First-principles data

Formula & Case & Functional & Remark & Result \\
\hline
amorphous InGaZnO4 with 6.9 OH/nm² & band of the bend of OH bonded to Ga and In (mixed with the Si-O stretch of OH bonded to Si; the lower in wavenumber of 2 such; one mode per cell) at the reacting site after the step O-SiH3* + H2O → O-SiH2(OH)* + H2 (earlier: SiH3(NiPr2) binds at O-H and loses NiPr2 as HNiPr2), slab model with a cell area of 1.2 nm² & r²SCAN+rVV10 & not checked against measurements; one small patch, and a learned potential made the glass; the product may have lower forms & IR intensity per cell with the field normal to the surface 13 km/mol \\
α-cristobalite SiO2(101) with a single-silanol density of 4.9 nm⁻² & band of the O-H stretch of weakly hydrogen-bonded OH bonded to Si (one mode per cell) at the reacting site after the step O-H* + Ir(MeCp)(chd) → O-Ir(chd)* + MeCpH (chd = 1,3-cyclohexadiene), slab model with a cell area of 1.6 nm² & PBEsol & not checked against measurements; the product may have lower forms; rough, from few k-points & absolute IR intensity A per cell (E ∥ surface, both directions summed) 350 km/mol \\
otherwise hydrogen-saturated 2×1 silicon (001) surface & band of the Si-Cl stretch of Cl bonded to Si (2 modes per cell) at the reacting site after the step SiH2Cl2(g) → SiH2Cl* + Cl* (at the two atoms of one dimer (bare Si and bare Si)), slab model with a cell area of 2.4 nm² & PBEsol & not checked against measurements; the product may have lower forms; rough, from few k-points & absolute IR intensity A per cell (E ∥ surface, both directions summed) 63 km/mol \\
H-terminated Ge(100)-(2×1) (one H per dimer atom) & band of the C-C stretch of CH3 bonded to C (mixed with the rock of CH3 bonded to C; one mode per cell) at the reacting site after the step Ge-H* + Hf(NEtMe)4 → Ge-NEtMe* + HfH(NEtMe)3, slab model with a cell area of 1.3 nm² & PBEsol & not checked against measurements; the product may have lower forms & IR intensity per cell with the field normal to the surface 0.0 km/mol \\
bare Mo(110) surface & band of the rock of CH3 bonded to C (mixed with the bend of CH bonded to two C and N; C-C stretch of CH3 bonded to C; the 2nd highest in wavenumber of 8 such; 4 modes per cell) at the reacting site after the step SiH3(NiPr2) → SiH3* + NiPr2*, slab model with a cell area of 1.1 nm² & r²SCAN+rVV10 & not checked against measurements; the product may have lower forms & IR intensity per cell with the field normal to the surface 0.1 km/mol \\
hydroxylated monoclinic HfO2(001) (bridging OH density 7.6 nm⁻²) & band of the antisymmetric Hf-O stretch of OH bonded to two Hf (mixed with the bend of OH bonded to two Hf; one mode per cell) at the reacting site after the step O-H* + (O)2HfCl2* → (O)3HfCl* + HCl (earlier: HfCl4 binds at O-H and loses Cl as HCl, then the grafted group loses Cl as HCl to another O-H; one surface proton had also moved), slab model with a cell area of 1.1 nm² & rev-vdW-DF2 & not checked against measurements; the product may have lower forms; less sure, as it couples to atoms that were held & IR intensity per cell with the field normal to the surface 7.7 km/mol \\
β-phase Si3N4 (0001) surface with areal densities of 6.0 NH2/nm² and 6.0 NH/nm² & band of the rock of CH3 bonded to N (mixed with the antisymmetric N-C stretch of CH3 bonded to N; the 2nd highest in wavenumber of 3 such; 2 modes per cell) at the reacting site after the step N-H* + HfCp(NMe2)3 → N-Hf(C5H5)(NMe2)2* + HNMe2, slab model with a cell area of 1.5 nm² & PBEsol & not checked against measurements; the product may have lower forms; rough, from few k-points & absolute IR intensity A per cell (E ∥ surface, both directions summed) 4.9 km/mol \\
clean InP(110) & band of the In-O stretch of O bonded to In and Mo (one mode per cell) at the reacting site after the step MoO2Cl2 → MoO2Cl* + Cl*, slab model with a cell area of 1.5 nm² & r²SCAN+rVV10 & not checked against measurements; the product may have lower forms & IR intensity per cell with the field normal to the surface 0.0 km/mol \\
bare Ir(111) surface & band of the wag of CH2 bonded to C and Ir (mixed with the rock of CH3 bonded to C; one mode per cell) at the reacting site before the step ZnEt* → Zn* + Et* (earlier: ZnEt2 dissociates at its bond to Et), slab model with a cell area of 1.0 nm² & PBEsol & not checked against measurements & IR intensity per cell with the field normal to the surface 22 km/mol \\
hydroxylated α-Al2O3(0001), with 15.3 bridging OH per nm² & band of the antisymmetric Al-O stretch of O bonded to three Al (one mode per cell) at the reacting site after the step O-SiMe3* + AlMe3 → O-AlMe2* + SiMe4 (earlier: SiMe3(NMe2) binds at O-H and loses NMe2 as HNMe2), 1.4 nm² cell & PBEsol & not checked against measurements; the product may have lower forms; rough, from few k-points & absolute IR intensity A per cell (E ∥ surface, both directions summed) 82 km/mol \\
H-covered In0.5Ga0.5P(001) (2×2) & band of the antisymmetric deformation of CH3 bonded to Zn (2 modes per cell) at the reacting site after the step Zn(CH3)2(g) + H* → ZnCH3* + CH4(g) (at a surface P atom; with one H on each dimer), slab model with a cell area of 1.3 nm² & PBEsol & not checked against measurements; the product may have lower forms; rough, from few k-points & absolute IR intensity A per cell (E ∥ surface, both directions summed) 5.3 km/mol \\
H-terminated Si0.5Ge0.5(100)-(2×1) (one H per dimer atom) & band of the Si-H stretch of SiH bonded to three Ge (one mode per cell) at the reacting site before the step Si-H* + Hf(NEtMe)4 → Si-Hf(NEtMe)3* + HNEtMe, slab model with a cell area of 1.2 nm² & PBEsol & not checked against measurements; one random arrangement of the alloy; rough, from few k-points & absolute IR intensity A per cell (E ∥ surface, both directions summed) 15 km/mol \\
clean GaAs(110) & band of the symmetric C-H stretch of CH3 bonded to Si (3 modes per cell) at the reacting site after the step SiMe3(NMe2) → SiMe3* + NMe2*, slab model with a cell area of 1.4 nm² & rev-vdW-DF2 & not checked against measurements; the product may have lower forms & IR intensity per cell with the field normal to the surface 4.0 km/mol \\
clean Si0.25Ge0.75(001) with the 2×1 reconstruction & band of the rock of GeH3 bonded to Si (mixed with the motion of the slab's own bonds; 2 modes per cell) at the reacting site after the step GeH4(g) → GeH3* + H* (at the two atoms of one dimer (bare Si and bare Si)), slab model with a cell area of 2.5 nm² & r²SCAN+rVV10 & not checked against measurements; the product may have lower forms & IR intensity per cell with the field normal to the surface 1.1 km/mol \\
AlN(10-10) fully covered with Al–NH2 and N–H groups (one adsorbate per top-layer Al or N) & band of the wag of NH2 bonded to Al (mixed with the rock of NH2 bonded to Al; the higher in wavenumber of 2 such; 3 modes per cell) at the reacting site after the step N-H* + MoO2Cl2 → N-MoO2Cl* + HCl, slab model with a cell area of 0.9 nm² & PBEsol & not checked against measurements; the product may have lower forms & IR intensity per cell with the field normal to the surface 7.5 km/mol \\
hydroxylated hexagonal La2O3(0001) surface with 10.0 OH/nm² & band of the O-H stretch of hydrogen-bonded OH bonded to Hf and two La (one mode per cell) at the reacting site before the step O-H* + O-HfCl3* → (O)2HfCl2* + HCl (earlier: HfCl4 binds at O-H and loses Cl as HCl), slab model with a cell area of 1.2 nm² & r²SCAN+rVV10 & not checked against measurements; one of several forms of this termination & IR intensity per cell with the field normal to the surface 0.0 km/mol \\